Simulation summary

According to DFT (PBEsol), adsorbed atomic N on the (0001) surface of Ru (P63/mmc) (unreconstructed, with the B step (close-packed, with a triangular microfacet), on the vicinal (01-19) surface with terraces 10.5 Å wide on average, between A and B steps in turn, one N per 8.1 Å of step, with N at the step, in an hcp hollow, bonded to 2 Ru of the terrace and 1 Ru of the step's foot) (remark: not checked against measurements) has an energy relative to its best terrace site of 0.48 eV.

According to RPBE on rescaled PBEsol geometries, adsorbed atomic H on the (111) surface of Cu (Fm-3m, cubic) (H in a mid-terrace hcp site on unreconstructed vicinal (332), coordinated to 3 terrace Cu, close-packed B-type steps (triangular microfacet), terrace width 11.7 Å, one H per 7.6 Å of step) (remark: not checked against measurements; sensitive to the k-mesh) has an energy relative to its best terrace site of 0.00 eV.

At the RPBE on rescaled PBEsol geometries level, adsorbed atomic S on the (111) surface of Pt (Fm-3m) (unreconstructed, with the A step (close-packed, with a square microfacet), on the vicinal (557) surface with terraces 13.6 Å wide, one S per 8.3 Å of step, with S at the step, in an hcp hollow, bonded to 2 Pt of the step's edge and 1 Pt of the terrace) (remark: not checked against measurements) shows an energy relative to its best terrace site of -0.15 eV.

At the DFT (PBEsol) level, adsorbed atomic Cl on the (111) surface of Ag (Fm-3m, cubic) (unreconstructed vicinal (332), close-packed B-type steps (triangular microfacet), terrace width 13.2 Å, one Cl per 8.6 Å of step length, Cl in an fcc site at the step, bound to 2 step-edge and 1 terrace Ag) (remark: not checked against measurements) shows an energy relative to its best terrace site of -0.18 eV.